Within PBE0-D3(BJ)//ωB97X-D3(BJ), the gas-phase abstraction reaction between V(N(CH3)2)4 and OH producing V(CH3NCH2)(N(CH3)2)3 plus H2O (remark: the same calculation in ωB97M-V missed its lab check on transition metals' reaction enthalpies; a ground state's spin is unsure) is found to have an enthalpy of reaction at 298 K of -139.4 kJ mol⁻¹.

the gas-phase ligand exchange Ti(N(CH3)2)2Cl2 + BH3 → TiH(N(CH3)2)Cl2 + BH2N(CH3)2 was studied in PBE0-D3(BJ)//ωB97X-D3(BJ) (remark: not checked against measurements), where its enthalpy of reaction at 298 K equals -40.8 kJ mol⁻¹.

the reaction CuI + HN(CH3)2 → Cu(N(CH3)2) + HI in the gas phase was studied in r2SCAN-D4//ωB97X-D3(BJ) (remark: the same calculation in ωB97M-V missed its lab check on transition metals' reaction enthalpies), where its enthalpy of reaction at 298 K equals 170.0 kJ mol⁻¹.

the gas-phase proton-transfer reaction Mo(NH2)2Cl3 + NH3 → Mo(NH2)3Cl2 + HCl was studied in CCSD(T)//ωB97X-D3(BJ) (remark: the same calculation in ωB97M-V missed its lab check on transition metals' reaction enthalpies), where its enthalpy of reaction at 298 K equals 24.8 kJ mol⁻¹.

the gas-phase abstraction Pt(CH3)3Cp + NH2 → Pt(CH2)(CH3)2Cp + NH3 was studied in r2SCAN-D4//ωB97X-D3(BJ) (remark: the same calculation in ωB97M-V missed its lab check on transition metals' reaction enthalpies), where its enthalpy of reaction at 298 K equals -34.7 kJ mol⁻¹.

Within ωB97M-V//ωB97X-D3(BJ), the gas-phase proton-transfer reaction ZnH(C2H5) + H2 → ZnH2 + C2H6 is found to have an enthalpy of reaction at 298 K of -41.7 kJ mol⁻¹, a reaction Gibbs energy Δ_rG at 100 °C and 1 bar of -41.7 kJ mol⁻¹, a reaction Gibbs energy Δ_rG at 200 °C and 1 bar of -41.2 kJ mol⁻¹, a reaction Gibbs energy Δ_rG at 300 °C and 1 bar of -40.3 kJ mol⁻¹ and a reaction Gibbs energy Δ_rG at 400 °C and 1 bar of -39.2 kJ mol⁻¹.

Within ωB97M-V//ωB97X-D3(BJ), the gas-phase proton-transfer reaction Ti(NH2)2Br2 + NH3 → Ti(NH2)3Br + HBr (remark: this method missed its lab check on transition metals' reaction enthalpies) is found to have an enthalpy of reaction at 298 K of 73.4 kJ mol⁻¹, a reaction Gibbs energy Δ_rG at 100 °C and 1 bar of 76.2 kJ mol⁻¹, a reaction Gibbs energy Δ_rG at 200 °C and 1 bar of 76.2 kJ mol⁻¹, a reaction Gibbs energy Δ_rG at 300 °C and 1 bar of 76.0 kJ mol⁻¹ and a reaction Gibbs energy Δ_rG at 400 °C and 1 bar of 75.5 kJ mol⁻¹.

Within r2SCAN-D4//ωB97X-D3(BJ), the ligand redistribution WH3(O)Cl(g) + AlH3(g) → WH4(O)(g) + AlH2Cl(g) (remark: not checked against measurements) is found to have an enthalpy of reaction at 298 K of 34.7 kJ mol⁻¹.